{"compound": "amorphous Al2O3 bearing 7.2 fluorine atoms per square nanometer", "system": "surface Al atom (bonded to F and 4 O, and to Cl of the adsorbate; 1.8 Å below the adsorbate-free surface's top heavy atom) beside intact adsorbed HCl, θ = 0.90 nm⁻²", "method": "r²SCAN ΔSCF on r²SCAN+rVV10 geometries", "remark": "its lab check passed, but had no case like this; one small patch, and a learned potential made the glass; the surface is metastable, as it has a lower form; a bond of the surface opens", "ΔEB(Al 2p3/2) relative to the substrate line [eV]": 0.75, "initial-state Al 2p3/2 chemical shift referenced to the substrate signal [eV]": 0.64, "Al 2p3/2 final-state shift vs. the substrate line [eV]": 0.11}